DFT results

Crystal, Symmetry, Case, Theory, Remark, Result
IGZO (InGaZnO₄), P2/m, "point defect Sb_Ga, Ga and Zn ordered in rows, charge +2, atom: Zn with 5 O at 1.93 to 2.46 Å, 3.3 Å from the defect", r2SCAN ΔSCF, "such values missed their lab check, which had only other elements", core-level Zn 2p binding-energy shift (relative to the perfect crystal) 1.01 eV; initial-state part of the Zn 2p shift (relative to the perfect crystal) 1.04 eV; final-state (screening) part of the Zn 2p shift (relative to the perfect crystal) -0.03 eV
amorphous In-Ga-Zn oxide (In:Ga:Zn = 2:2:1), -, "Zn atom (neighbours O at 1.96, 2.01, 2.02, 2.15 and 2.23 Å; nearest metal Ga at 2.89 Å), defect-free, quenched sample 3", r2SCAN ΔSCF, not checked against measurements; a learned potential made the glass, core-level Zn 2p binding-energy shift (relative to its element's mean in the defect-free film) 0.00 eV
amorphous InZnO_x (In/Zn = 1/3), -, "Zn atom (neighbours O at 1.83, 1.84 and 2.00 Å; nearest metal Zn at 2.94 Å; 2.37 Å from the defect) at an O vacancy (charge +2; the missing O was bonded to 4 Zn; nearest metals Zn at 2.4 Å, Zn at 2.5 Å, Zn at 2.6 Å, Zn at 2.6 Å and Zn at 3.3 Å)", r2SCAN ΔSCF, "not checked against measurements; a learned potential made the glass; includes a lasting rearrangement of the glass; without the cell's charged background, about 0.2 eV higher per unit of positive charge", core-level Zn 2p binding-energy shift (relative to its element's mean in the defect-free film) 0.51 eV
amorphous InZnO_x (In/Zn = 1/5), -, "Zn atom (neighbours O at 1.92, 2.00 and 2.06 Å; H at 1.63 Å; nearest metal Zn at 2.58 Å; 1.63 Å from the defect) at an O vacancy holding one H (charge +1; as H on metal; the missing O was bonded to 4 Zn; nearest metals Zn at 1.9 Å, Zn at 2.0 Å, Zn at 2.0 Å, Zn at 2.8 Å and Zn at 3.1 Å)", HSE06 ΔSCF on r2SCAN geometries, "not checked against measurements; a learned potential made the glass; without the cell's charged background, about 0.2 eV higher per unit of positive charge", core-level Zn 2p binding-energy shift (relative to its element's mean in the defect-free film) 0.53 eV
amorphous InZnO_x (In/Zn = 5/1), -, "Zn atom (neighbours O at 1.95, 1.98, 2.06 and 2.17 Å; nearest metal Zn at 2.72 Å; 2.54 Å from the defect) at an O vacancy (charge +2; the missing O was bonded to 3 In and 1 Zn; nearest metals Zn at 2.5 Å, In at 2.6 Å, In at 2.7 Å, In at 2.7 Å and In at 3.0 Å)", LAK ΔSCF on r2SCAN geometries, "not checked against measurements; a learned potential made the glass; without the cell's charged background, about 0.2 eV higher per unit of positive charge", core-level Zn 2p binding-energy shift (relative to its element's mean in the defect-free film) 0.97 eV
"amorphous multicomponent oxide with In, Ga and Zn cations in a mole ratio of 3:1:1", -, "Zn atom (neighbours O at 1.88, 1.96 and 1.97 Å; H at 1.68 Å; nearest metal Zn at 2.88 Å; 1.68 Å from the defect) at an O vacancy holding two H (charge 0; as two H on metals; the missing O was bonded to 3 In; nearest metals In at 2.0 Å, In at 2.2 Å, In at 2.5 Å, Zn at 2.6 Å and In at 3.6 Å)", HSE06 ΔSCF on r2SCAN geometries, not checked against measurements; a learned potential made the glass, core-level Zn 2p binding-energy shift (relative to its element's mean in the defect-free film) -0.21 eV
amorphous GaZnO_x (Ga/Zn = 1/5), -, metal atom (of those within 4 Å) whose 1s level changes most at an O vacancy (charge +2), r2SCAN ΔSCF, "not checked against measurements; a learned potential made the glass; without the cell's charged background, about 0.2 eV higher per unit of positive charge; some sites include a lasting rearrangement of the glass", "core-level Zn 2p binding-energy shift (relative to its element's mean in the defect-free film, mean over 7 sites where that is Zn) 0.81 eV; core-level Zn 2p binding-energy shift (relative to its element's mean in the defect-free film, lowest of 7 sites where that is Zn) -0.13 eV; core-level Zn 2p binding-energy shift (relative to its element's mean in the defect-free film, highest of 7 sites where that is Zn) 1.27 eV"
amorphous Al₂O₃/amorphous InGaZn₄O₇ heterostructure, -, Zn atom (bonded to 4 O at 1.89 to 2.07 Å and 1 Zn at 2.70 Å; 3.2 Å from the defect's centre; 4.4 Å into the amorphous InGaZn4O7 from the interface) at C on O's site with added H (charge +3; 1.8 Å into the amorphous InGaZn4O7 from the interface) in a stack, HSE06 ΔSCF, atoms' shifts narrowly missed their lab check; one small model of the interface; includes a wider rearrangement of the stack; a lower structure may be missing, core-level Zn 2p binding-energy shift (relative to the mean line inside the amorphous InGaZn4O7 without the defect) 0.94 eV
"amorphous multicomponent oxide with In, Ga and Zn cations in a mole ratio of 1:1:2", -, "Zn atom (neighbours O at 1.97, 2.03 and 2.11 Å; H at 1.64 Å; nearest metal Zn at 2.77 Å; 1.64 Å from the defect) at interstitial H (charge -1; as H on metal; nearest metals Zn at 1.6 Å, Zn at 1.9 Å, Zn at 2.6 Å, Ga at 2.8 Å and Zn at 3.2 Å)", r2SCAN ΔSCF, "not checked against measurements; a learned potential made the glass; usually not the lowest form at this charge; without the cell's charged background, about 0.2 eV higher per unit of positive charge", core-level Zn 2p binding-energy shift (relative to its element's mean in the defect-free film) 0.71 eV
"amorphous multicomponent oxide with In, Ga and Zn cations in a mole ratio of 4:2:3", -, "Zn atom (neighbours O at 1.85, 1.87 and 1.91 Å; nearest metal In at 3.01 Å; 2.28 Å from the defect) at an O vacancy (charge +2; the missing O was bonded to 1 In, 1 Ga and 2 Zn; nearest metals Zn at 2.3 Å, Zn at 2.3 Å, Ga at 2.9 Å, Ga at 3.2 Å and In at 3.7 Å)", HSE06 ΔSCF on r2SCAN geometries, "not checked against measurements; a learned potential made the glass; includes a lasting rearrangement of the glass; without the cell's charged background, about 0.2 eV higher per unit of positive charge", core-level Zn 2p binding-energy shift (relative to its element's mean in the defect-free film) 0.70 eV
amorphous HfO2 on amorphous InGaZnO4, -, Zn atom (bonded to 4 O at 1.96 to 2.04 Å; 1.9 Å from the defect's centre; 1.2 Å into the amorphous HfO2 from the interface) at an O vacancy with added 2 F (charge +2; 0.9 Å into the amorphous HfO2 from the interface) in a stack, r2SCAN ΔSCF on HSE06 geometries, atoms' shifts narrowly missed their lab check; one small model of the interface; includes a wider rearrangement of the stack; atoms move off their sites, core-level Zn 2p binding-energy shift (relative to the same atom without the defect) 0.56 eV
amorphous In-Ga-Zn oxide (In:Ga:Zn = 2:1:2), -, "Zn atom (neighbours O at 1.94, 2.06 and 2.12 Å; H at 1.54 Å; nearest metal Zn at 2.95 Å; 1.54 Å from the defect) at interstitial H (charge -1; as H on metal; nearest metals Zn at 1.5 Å, Zn at 1.9 Å, Zn at 2.3 Å, In at 2.7 Å and Zn at 3.3 Å)", LAK ΔSCF on r2SCAN geometries, "not checked against measurements; a learned potential made the glass; usually not the lowest form at this charge; includes a lasting rearrangement of the glass; without the cell's charged background, about 0.2 eV higher per unit of positive charge", core-level Zn 2p binding-energy shift (relative to its element's mean in the defect-free film) 0.13 eV
amorphous In-Ga-Zn oxide (In:Ga:Zn = 1:3:6), -, "Zn atom (neighbours O at 1.97, 2.04 and 2.12 Å; H at 1.58 Å; nearest metal Zn at 2.78 Å; 1.58 Å from the defect) at an O vacancy holding two H (charge 0; as two H on metals; the missing O was bonded to 1 Ga and 3 Zn; nearest metals Ga at 1.9 Å, Zn at 2.0 Å, Zn at 2.0 Å, Zn at 2.3 Å and Ga at 3.4 Å)", r2SCAN ΔSCF, not checked against measurements; a learned potential made the glass, core-level Zn 2p binding-energy shift (relative to its element's mean in the defect-free film) 0.87 eV
amorphous GaZnO_x (Ga/Zn = 1/1), -, "Zn atom (with a share of the trapped electrons; neighbours O at 1.99, 2.00 and 2.06 Å; nearest metal Ga at 2.43 Å; 1.84 Å from the defect) at an O vacancy (charge 0; the missing O was bonded to 2 Ga and 1 Zn; nearest metals Ga at 1.4 Å, Zn at 1.8 Å, Ga at 2.1 Å, Ga at 3.3 Å and Zn at 3.3 Å)", r2SCAN ΔSCF, not checked against measurements; a learned potential made the glass, core-level Zn 2p binding-energy shift (relative to its element's mean in the defect-free film) 0.00 eV
"amorphous multicomponent oxide with In, Ga and Zn cations in a mole ratio of 2:1:1", -, "Zn atom (neighbours O at 1.86, 1.91, 1.98 and 2.11 Å; nearest metal Zn at 2.72 Å), defect-free, quenched sample 3", LAK ΔSCF on r2SCAN geometries, not checked against measurements; a learned potential made the glass, core-level Zn 2p binding-energy shift (relative to its element's mean in the defect-free film) 0.02 eV
zinc(II) oxide (ZnO), -, "nearest-neighbor Cu_Zn–Si_Zn pair, charge +1, atom: Zn with 4 O at 1.98 to 2.00 Å and 1 Cu at 2.70 Å, 2.7 Å from the defect", r2SCAN ΔSCF, "such values missed their lab check, which had only other elements", core-level Zn 2p binding-energy shift (relative to the perfect crystal) 0.23 eV; initial-state part of the Zn 2p shift (relative to the perfect crystal) 0.31 eV; final-state (screening) part of the Zn 2p shift (relative to the perfect crystal) -0.08 eV
amorphous Ga-Zn oxide (Ga:Zn = 2:1), -, "Zn atom (neighbours O at 1.92, 1.95, 2.07 and 2.09 Å; nearest metal Ga at 2.83 Å), defect-free, quenched sample 1", LAK ΔSCF on r2SCAN geometries, not checked against measurements; a learned potential made the glass, core-level Zn 2p binding-energy shift (relative to its element's mean in the defect-free film) 0.10 eV